Calculated properties

According to r²SCAN, Tc5W2Ge2 [I4mm, No. 107] has a ΔH_f of -0.03 eV per atom.
At the r²SCAN level, sodium lutetium fluoride [P4/nbm, No. 125] (remark: without LO-TO splitting) shows a highest phonon wavenumber at q = 0 (without LO–TO splitting) of 479 cm-1.